{"formula": "Sb₃AsS₆", "case": "neutral As-on-Sb antisite (As(Sb)) (3-fold site) in a sheet, 40 atoms per supercell, pure elements as reference", "xc": "MS-B86bl", "remark": "doubtful: it includes the strain energy of another functional's geometry", "E_f [eV]": 0.22}
{"formula": "AlGaBN₃", "sg": "P2₁", "case": "neutral Al vacancy defect (Vac(Al)), 36 atoms per supercell, pure elements as reference", "xc": "PBEsol", "remark": "doubtful: the cell isn't fully relaxed", "E_f [eV]": 8.00}
{"formula": "MgZnO2", "sg": "P63mc", "case": "neutral O vacancy (next to 1 Mg and 3 Zn), 32-atom cell, from the pure elements", "xc": "SevenNet-l3i5 (machine-learned potential)", "E_f [eV]": 4.65}
{"formula": "IrNi₂MgO₆", "sg": "R3", "case": "neutral Ar in an interstitial position (Arᵢ), 40 atoms per supercell, pure elements as reference", "xc": "PBEsol", "E_f [eV]": 7.33}
{"formula": "Ba2Rh", "sg": "P-3m1", "case": "neutral Rh vacancy (site 2 of 2), 36-atom cell, Ba-rich", "xc": "HSE06", "remark": "doubtful: it includes the strain energy of another functional's geometry", "E_f [eV]": -0.67}
{"formula": "MgLaCu2Si2", "sg": "C2/m", "case": "neutral La vacancy, 24-atom cell, from the pure elements", "xc": "PBEsol", "remark": "doubtful: it relaxed to a cell whose proportions differ from the given one's by over 8%", "E_f [eV]": 4.69}
{"formula": "Hf₄BaS₈", "sg": "R3̄m", "case": "neutral Hf vacancy defect (Vac(Hf)) (site 2 of 2), 26 atoms per supercell, pure elements as reference", "xc": "MS-PBEl", "remark": "doubtful: it includes the strain energy of another functional's geometry", "E_f [eV]": 5.36}
{"formula": "Bi₉La₂Sr", "sg": "P4/mmm", "case": "neutral Bi vacancy defect (Vac(Bi)) (site 3 of 4), 24 atoms per supercell, pure elements as reference", "xc": "LDA", "remark": "doubtful: it includes the strain energy of another functional's geometry", "E_f [eV]": 1.15}
{"formula": "PbZr₂C MAX phase", "case": "neutral C vacancy defect (Vac(C)), 32 atoms per supercell, pure elements as reference", "xc": "r2SCAN", "E_f [eV]": 3.40}
{"formula": "hübnerite (WMnO₄)", "case": "neutral O vacancy defect (Vac(O)) (next to 1 Mn and 2 W), 24 atoms per supercell, pure elements as reference", "xc": "r2SCAN", "E_f [eV]": 5.41}
{"formula": "TaZrSeTe₃", "sg": "P3m1", "case": "neutral Te vacancy defect (Vac(Te)) (site 1 of 3), 24 atoms per supercell, pure elements as reference", "xc": "LDA", "remark": "doubtful: it includes the strain energy of another functional's geometry", "E_f [eV]": 1.75}
{"formula": "Sc₂Ba₃O₇", "sg": "I4/mmm", "case": "neutral Ba vacancy defect (Vac(Ba)) (9-fold site), 60 atoms per supercell, pure elements as reference", "xc": "r2SCAN", "remark": "doubtful: a missing or small moment may come from starting with too little spin, or none", "E_f [eV]": 9.47}